{"compound": "a-InGaZnO4 (low density, 5.24 g/cc)", "system": "Zn atom (neighbours O at 1.89 and 1.95 Å; nearest metal Ga at 3.13 Å; 1.92 Å from the defect) with the most spin in its sphere at an O vacancy (charge +1; the missing O was bonded to 2 In and 1 Zn; nearest metals Zn at 1.9 Å, In at 2.3 Å, In at 2.5 Å, Ga at 3.1 Å and Ga at 3.8 Å)", "method": "r2SCAN", "remark": "not checked against measurements; a learned potential made the glass; the isotropic part lacks core polarization; this form is never the stable one in HSE06", "isotropic ⁶⁷Zn hyperfine coupling [MHz]": 564, "principal ⁶⁷Zn hyperfine value (smallest in size) [MHz]": 554, "principal ⁶⁷Zn hyperfine value (middle in size) [MHz]": 555, "principal ⁶⁷Zn hyperfine value (largest in size) [MHz]": 582}
{"compound": "a-GaZnO (Ga:Zn = 2:1)", "system": "Zn atom (neighbours O at 1.92, 1.92 and 2.00 Å; nearest metal Ga at 2.62 Å; 4.79 Å from the defect) at an O vacancy holding one H (charge 0; as H on metal; the missing O was bonded to 2 Ga and 1 Zn; nearest metals Zn at 1.8 Å, Ga at 1.8 Å, Ga at 2.4 Å, Ga at 3.0 Å and Ga at 3.3 Å)", "method": "HSE06 on r2SCAN geometries", "remark": "not checked against measurements; a learned potential made the glass; the isotropic part lacks core polarization; this form is never the stable one in HSE06", "isotropic ⁶⁷Zn hyperfine coupling [MHz]": 133, "principal ⁶⁷Zn hyperfine value (smallest in size) [MHz]": 122, "principal ⁶⁷Zn hyperfine value (middle in size) [MHz]": 123, "principal ⁶⁷Zn hyperfine value (largest in size) [MHz]": 155}
{"compound": "a-In–Ga–Zn–O with cation ratio In:Ga:Zn = 2:1:1", "system": "Zn atom (neighbours O at 1.87, 1.88 and 1.99 Å; nearest metal Ga at 2.98 Å; 1.96 Å from the defect) at an O vacancy (charge +1; the missing O was bonded to 1 Ga and 2 Zn; nearest metals Ga at 1.8 Å, Zn at 2.0 Å, Zn at 2.8 Å, Zn at 3.0 Å and Zn at 3.3 Å)", "method": "LAK on r2SCAN geometries", "remark": "not checked against measurements; a learned potential made the glass; the isotropic part lacks core polarization; this form is never the stable one in HSE06", "isotropic ⁶⁷Zn hyperfine coupling [MHz]": 10.0, "principal ⁶⁷Zn hyperfine value (smallest in size) [MHz]": 0.3, "principal ⁶⁷Zn hyperfine value (middle in size) [MHz]": 7.3, "principal ⁶⁷Zn hyperfine value (largest in size) [MHz]": 22.5}
{"compound": "a-In–Ga–Zn–O with cation ratio In:Ga:Zn = 1:1:4", "system": "Zn atom (neighbours O at 1.98, 2.08, 2.09 and 2.16 Å; nearest metal Zn at 2.75 Å; 1.79 Å from the defect) at an O vacancy (charge +1; the missing O was bonded to 2 Ga and 1 Zn; nearest metals Ga at 1.6 Å, Zn at 1.8 Å, Ga at 2.0 Å, Ga at 3.3 Å and Ga at 3.4 Å)", "method": "r2SCAN", "remark": "not checked against measurements; a learned potential made the glass; it may ionize in a larger cell; the isotropic part lacks core polarization; this form is never the stable one in HSE06", "isotropic ⁶⁷Zn hyperfine coupling [MHz]": 86.0, "principal ⁶⁷Zn hyperfine value (smallest in size) [MHz]": 79.0, "principal ⁶⁷Zn hyperfine value (middle in size) [MHz]": 84.0, "principal ⁶⁷Zn hyperfine value (largest in size) [MHz]": 94.0}
{"compound": "a-In–Ga–Zn–O with cation ratio In:Ga:Zn = 5:1:6", "system": "Zn atom (neighbours O at 1.92, 1.93 and 2.04 Å; nearest metal In at 2.88 Å; 1.83 Å from the defect) at an O vacancy (charge +1; the missing O was bonded to 3 In and 1 Zn; nearest metals Zn at 1.8 Å, In at 2.3 Å, In at 2.5 Å, In at 2.8 Å and In at 2.9 Å)", "method": "r2SCAN", "remark": "not checked against measurements; a learned potential made the glass; it may ionize in a larger cell; the isotropic part lacks core polarization; this form is never the stable one in HSE06", "isotropic ⁶⁷Zn hyperfine coupling [MHz]": 211, "principal ⁶⁷Zn hyperfine value (smallest in size) [MHz]": 202, "principal ⁶⁷Zn hyperfine value (middle in size) [MHz]": 205, "principal ⁶⁷Zn hyperfine value (largest in size) [MHz]": 225}
{"compound": "a-GaZnO (Ga:Zn = 1:1)", "system": "Zn atom (neighbours O at 1.89, 1.95 and 2.01 Å; nearest metal Ga at 2.62 Å; 2.51 Å from the defect) at an O vacancy holding one H (charge 0; as H on metal; the missing O was bonded to 2 Ga and 1 Zn; nearest metals Ga at 1.6 Å, Ga at 1.9 Å, Zn at 2.5 Å, Zn at 3.0 Å and Zn at 3.3 Å)", "method": "r2SCAN", "remark": "not checked against measurements; a learned potential made the glass; the isotropic part lacks core polarization; this form is never the stable one in HSE06", "isotropic ⁶⁷Zn hyperfine coupling [MHz]": 110, "principal ⁶⁷Zn hyperfine value (smallest in size) [MHz]": 97.0, "principal ⁶⁷Zn hyperfine value (middle in size) [MHz]": 100, "principal ⁶⁷Zn hyperfine value (largest in size) [MHz]": 133}
{"compound": "amorphous In-Ga-Zn oxide (In:Ga:Zn = 2:3:1)", "system": "Zn atom (neighbours O at 1.95, 2.00, 2.01 and 2.03 Å; nearest metal Zn at 2.71 Å; 4.12 Å from the defect) at an O vacancy (charge +1; the missing O was bonded to 1 In and 2 Ga; nearest metals Ga at 1.8 Å, In at 2.1 Å, Ga at 2.6 Å, Ga at 3.4 Å and Ga at 3.7 Å)", "method": "r2SCAN", "remark": "not checked against measurements; a learned potential made the glass; the isotropic part lacks core polarization; this form is never the stable one in HSE06", "isotropic ⁶⁷Zn hyperfine coupling [MHz]": 13.1, "principal ⁶⁷Zn hyperfine value (smallest in size) [MHz]": 12.8, "principal ⁶⁷Zn hyperfine value (middle in size) [MHz]": 12.8, "principal ⁶⁷Zn hyperfine value (largest in size) [MHz]": 13.7}
{"compound": "a-GaZnO (Ga:Zn = 1:5)", "system": "Zn atom (neighbours O at 1.91, 1.95 and 1.95 Å; nearest metal Zn at 2.77 Å; 3.96 Å from the defect) at an O vacancy holding one H (charge 0; as H on metal; the missing O was bonded to 4 Zn; nearest metals Zn at 1.8 Å, Zn at 1.8 Å, Zn at 2.2 Å, Zn at 2.7 Å and Zn at 3.3 Å)", "method": "HSE06 on r2SCAN geometries", "remark": "not checked against measurements; a learned potential made the glass; it may ionize in a larger cell; the isotropic part lacks core polarization; this form is never the stable one in HSE06", "isotropic ⁶⁷Zn hyperfine coupling [MHz]": 193, "principal ⁶⁷Zn hyperfine value (smallest in size) [MHz]": 182, "principal ⁶⁷Zn hyperfine value (middle in size) [MHz]": 183, "principal ⁶⁷Zn hyperfine value (largest in size) [MHz]": 214}